Computed values

Crystal, Space group, System, Functional, Remark, Result
triclinic ordered Ge0.4Si0.6, "P-1, No. 2", "V_Ge^{0} defect (next to 1 Ge and 3 Si), 30-site supercell, μ_Ge at the Ge-rich limit", AM05, doubtful: it includes the strain energy of another functional's geometry, E_f 3.16 eV
tetragonal ordered AlAs0.5P0.5, "P-4m2, No. 115", "Al_As^{0} defect, supercell of 32 atoms", PBEsol, "doubtful: the moment doesn't fit the electron count, so bands are partly filled on this k-mesh", M_tot per cell 1.704 μ_B; largest single-site spin moment (m_max) 0.216 μ_B